First-principles data

compound	space group	case	functional	remark	isotropic ²⁷Al hyperfine coupling a [MHz]	axial ²⁷Al hyperfine coupling b (A∥ = a + 2b) [MHz]
wurtzite aluminium nitride	P63mc, no. 186	Ga–S defect pair (Ga_{Al}–S_{N}), charge 0, spin 1/2, about Cs symmetry, nucleus: Al with 4 N at 1.87 to 1.90 Å, 4.93 Å from the atom with the most spin, mean of 2 alike	r2SCAN on HSE06 geometries	the isotropic part lacks core polarization	32.9	1.27